clean GaN(101̄0), ordered monolayer of the phosphonic acid C18H39O3P (R-PO(OH)2 → RPO3H* + H*, R = octadecyl, H* on a surface anion) by rev-vdW-DF2 (remark: this kind of calculation missed its lab check; at one density or more, protons moved, so the layer isn't quite the equation's product) → most stable coverage by energy per molecule (among 2.43, 3.04 and 4.06) 3.04 molecules/nm²
B atom inserted into amorphous W₂C, relaxed from the largest voids, site-averaged by r2SCAN (remark: a learned potential made the glass) → Bader charge of B at rest -0.19 e, Bader volume of B at its equilibrium site 7.7 Å3, magnetic moment of B at rest (not at a saddle point) 0 Bohr magnetons, shortest B–X distance (X = any atom), relaxed geometry 1.71 Å
antipolar orthorhombic (Pbca) Hf0.5Zr0.5O2 with Be on 3.12% of the cation sites and compensating vacancies on 1.56% of the O sites, clamped to the polar phase's (001) plane at -2% biaxial strain, in its own lowest orientation, one quasi-random Zr16Hf15BeO63 cell by LDA (remark: not checked against measurements) → energy referenced to the polar Pca21 film -39.3 meV per formula unit
a Si vacancy near the interface of Si2N2O on Si(001), 5.0 Å into the Si from interface 2, at a site bonded to 4 Si by HSE06 (remark: one site in one model; a nearby site is lower; a lower state of another sort isn't counted; its rebonding leaves an atom further out short of a bond; not converged with the cell's size; this method missed its lab check) → Hubbard U of the defect level, U_eff, with q = +1 as the middle charge state 0.02 eV, Hubbard U of the defect level, U_eff, with q = 0 as the middle charge state 0.97 eV
La₂Si₂O₇ in non-crystalline form, reaction Si-O + HBr → Si-Br + H-O of one molecule with one Si-O bond, one representative site, d(Si–O) = 1.66 Å, ∠Si–O–Si = 118°, attacked Si bound to 4 O, leaving O to 2 Si by r2SCAN+rVV10 (remark: this method missed its lab check on reaction energies; a learned potential made the glass; other bonds change too; the search is unsure in glasses with a metal) → overall reaction energy from the free gas molecule and guest-free glass to the product (negative if downhill) 0.93 eV
wurtzite AlN [P63mc], Pt on Al's site, charge -2, spin 1/2, about C1 symmetry, nucleus: N with 3 Al at 1.81 to 1.85 Å and 1 Pt at 2.17 Å, 2.17 Å from the atom with the most spin by DD-PBE0 on HSE06 geometries → isotropic ¹⁴N hfcc 12.6 MHz, ¹⁴N anisotropic hyperfine constant b (A∥ = a + 2b) 5.11 MHz, ¹⁴N nuclear quadrupole coupling constant 2.00 MHz, Voronoi spin population of the atom 0.098 electrons
gas-phase ligand-exchange reaction GaH(CH₃)₂ + BH₃ → GaH₂(CH₃) + BH₂CH₃ by r2SCAN-D4//ωB97X-D3(BJ) (remark: not checked against measurements) → enthalpy of reaction at 298 K -26.4 kJ/mol
reaction H2* + Cl* → HCl* + H* on Al-terminated Al3Ti(110) precovered with 11.4 Cl per nm², lateral cell area: 1.4 nm² by rev-vdW-DF2 (remark: this method missed its lab check on clean surfaces' barriers; the surface itself rearranges; the layer rearranges into a lower form than its reference; an adsorbed state may be short-lived; the layer has a lower arrangement that the search missed; the barrier may be far too high, as the path may not begin at the reactant's lowest pose; the layer rearranges into a higher form than its reference, and a lower one may exist; may include a further rebuilding of the surface; a lower path, on which other bonds change too, may exist; a lower path may have been missed) → reverse barrier referenced to the products adsorbed separately 2.33 eV
gaseous RuCpCl(CO)2, name: dicarbonylchloro(cyclopentadienyl)ruthenium by G0W0@ωB97X-D3(BJ)//ωB97X-D3(BJ) (remark: not checked against measurements) → binding energy of the occupied level numbered 7 from the HOMO, degenerate sets counted once 10.9 eV, binding energy of the occupied level numbered 8 from the HOMO, degenerate sets counted once 11.5 eV, binding energy of the occupied level numbered 9 from the HOMO, degenerate sets counted once 14.0 eV, binding energy of the occupied level numbered 10 from the HOMO, degenerate sets counted once 14.2 eV, binding energy of the occupied level numbered 11 from the HOMO, degenerate sets counted once 14.8 eV, binding energy of the occupied level numbered 12 from the HOMO, degenerate sets counted once 15.9 eV
perovskite BaTiO3 with 2 Bi for Ba and 2 Sc for Ti in 8 formula units, one quasi-random cell, stress-free, space group Cm, pseudocubic axes a ≤ b ≤ c, single domain at 0 K and fixed strain by LDA (remark: the same calculation in r2SCAN+rVV10 missed its lab check; the cell is polar, so this may be a frozen ferroelectric's response) → smallest principal component of the static permittivity tensor 22.6, intermediate principal static dielectric constant 54.6, max. principal static k-value 99.0
α-cristobalite SiO2(101) with 4.9 single silanols per nm², band of the rock of NH2 bonded to Hf (mixed with the Hf-N stretch of NH2 bonded to Hf; 2 modes per cell) at the reacting site after the step O-HfBr3* + NH3 → O-HfBr2(NH2)* + HBr (earlier: HfBr4 binds at O-H and loses Br as HBr), 1.6 nm² cell by rev-vdW-DF2 (remark: such values missed their lab check in r2SCAN+rVV10; the product may have lower forms; less sure, as it couples to atoms that were held) → harmonic band position averaged over modes with intensities as weights 583 1/cm
am-In₂O₃, O atom (bonded to 3 In at 2.10 to 2.23 Å), defect-free, melt-quenched sample 7 by LAK on r2SCAN geometries (remark: such values missed their lab check; a learned potential made the glass) → NQCC C_Q for ¹⁷O 4.63 MHz